Task: estimate the r²SCAN result for BaNi$_{4}$As$_{2}$ in R$\bar{3}$m, No. 166.
Answer: shear elastic modulus 27.8 GPa, Young's modulus 76.7 GPa, Poisson's ratio (μ) 0.38, ρ 7.54 g/cm3, bulk modulus of elasticity 107 GPa and universal anisotropic index 44

Q: What does r²SCAN give for BaPtIn$_{3}$ in P4/nmm, No. 129?
A: The hyperbolic window width is 0.00 eV and the average imaginary part of the interband relative permittivity (800–2500 nm) is 32.